Within optB88-vdW, neutral antisite tin on the hafnium sublattice (SnHf) (site 1 of 2) in SnTaHf$_2$S$_8$ (P3m1, trigonal) (48-atom cell, from the pure elements) (remark: doubtful: it includes the strain energy of another functional's geometry) is found to have a formation energy of 4.9 eV.
Mo$_3$TiS$_7$Te (P3m1, trigonal) was studied in rVV10, where its lattice constant a equals 3.265 Å and its lattice constant c equals 25.47 Å.
MnGdGe$_2$O$_7$ (Cmme, orthorhombic) was studied in PBEsol, where its largest spin moment on one atom equals 6.886 μB.
FeHfScMg (P4mm, tetragonal) was studied in PBEsol, where its formation energy equals -0.1 eV per atom.
Within HSE06, the (110) surface of MoRh2Al (P4/mmm) (7.9 Å film) is found to have a density of states within about 0.2 eV of the Fermi level of 0.474 states/eV per atom.
FeCrNa$_6$Si$_2$C$_2$O$_{14}$ (Pm, monoclinic) was studied in r²SCAN (remark: not the ground state), where its mean distance from Cr to its 6 nearest neighbours equals 2.013 Å and its mean distance from Fe to its 6 nearest neighbours equals 2.061 Å.
manganese(II) nitride (I4/mmm, tetragonal) was studied in PBEsol+DMFT, where its largest lasting moment of a d shell in the paramagnet equals 2.838 μB and its largest instantaneous moment of a d shell equals 3.210 μB.
Within BEEF-vdW, the (001) surface plane of Sn$_6$Au$_3$Pd (P2$_1$/c, monoclinic) (14.4 Å film) (remark: doubtful: it includes the strain energy of another functional's geometry) is found to have a surface energy of 0.6 J/m².